DFT results

[DFT-HSE06] Ba2MgHfSe5 (space group Cmc21): calculated Eg^dir = 1.72 eV, calculated E_gap with SO coupling = 1.50 eV, calculated min. direct gap (incl. SOC) = 1.59 eV
[DFT-HSE06] La2TaMoN5 (space group P21): calculated Eg^dir = 0.45 eV, calculated E_gap with SO coupling = 0.21 eV, calculated min. direct gap (incl. SOC) = 0.46 eV
[DFT-HSE06] Na4SbO5 (space group I4): calculated Eg^dir = 0.75 eV, calculated E_gap with SO coupling = 0.74 eV
[DFT-HSE06] BaPbCd2F8 (space group I-4m2): calculated Eg^dir = 5.95 eV, calculated E_gap with SO coupling = 5.24 eV, calculated min. direct gap (incl. SOC) = 5.83 eV